Calculated properties

| crystal | symmetry | functional | remark | E<sub>mix</sub> (ref. K<sub>2</sub>NaP and K<sub>2</sub>LiP, both P63/mmc) [meV atom⁻¹] |
|---|---|---|---|---|
| ordered K<sub>2</sub>Na<sub>0.25</sub>Li<sub>0.75</sub>P | Imm2, no. 44 | DFT-LDA | doubtful: it includes the strain energy of another functional's geometry | 5.588 |
| ordered K<sub>2</sub>Na<sub>0.5</sub>Li<sub>0.5</sub>P | C2/m, no. 12 | DFT (r2SCAN) | doubtful: the cell and its end members may not have kept one structure | 5.157 |